compound & symmetry & system & method & remark & result \\
\hline
ordered Mg$_{0.5}$Cd$_{0.5}$Te & Pmc2$_{1}$ & interstitial Mg diffusion, ion charge: 2, path: the easiest & r²SCAN+rVV10 on a learned potential's paths & - & diffusion energy barrier 0.42 eV \\
Si & - & Te migration by the vacancy mechanism, diamond-cubic, on Si's site, paired with a vacancy of Si, charge 0, unpaired electrons: 2 & r²SCAN & If the spin changes on the way, to 0 unpaired electrons, the barrier in r2SCAN could be as low as 1.95 eV; If the spin changes on the way, to 0 unpaired electrons, the barrier in HSE06 could be as low as 1.97 eV; this method missed its lab check & E$_{mig}$ for diffusion in three dimensions 2.09 eV \\
3C-silicon carbide & - & vacancy-assisted diffusion of substitutional S on Si sites, charge state 0, unpaired electrons: 2 & RPA+ on r²SCAN's orbitals & r2SCAN's own value at that k-point differs by 0.31 eV from that with the cell's usual sampling, so the defect's levels disperse or its state differs; The program warned of lost_moment; this method missed its lab check & E$_{mig}$ for diffusion in three dimensions 4.94 eV \\
ZrO2 & P21/c & Sr migration by the vacancy mechanism, monoclinic, on Zr's site, paired with a vacancy of Zr, charge -6 & r²SCAN & The guest and the vacancy have formal charges of one sign, so they may repel, and be kept together only by the definition & [0 1 0] migration barrier 3.09 eV; highest solute-jump saddle-point energy E$_{sp}$ 2.38 eV; upper limit on E$_{mig}$ for (1 0 0) in-plane diffusion 3.42 eV; 3D migration energy E$_{m}$ (upper bound) 4.15 eV \\
β-silicon nitride & - & interstitial O diffusion, charge state -2 & HSE06 & this method missed its lab check & [0 0 1] migration barrier 0.57 eV \\
BaGe$_{4}$O$_{9}$ (barium tetragermanate) & P321 & migration of the Ba vacancy, ion charge: 2, path: the easiest & HSE06 on a learned potential's paths & - & diffusion energy barrier 1.07 eV \\
ordered zincblende In$_{0.5}$Ga$_{0.5}$As & - & interstitial Be diffusion, charge state +2 & HSE06 & - & barrier to migration along the (0 0 1) plane 0.96 eV \\
rutile titanium dioxide & - & interstitial N diffusion, charge state +3 & HSE06 & this method missed its lab check & E$_{mig}$ for diffusion in three dimensions 1.23 eV \\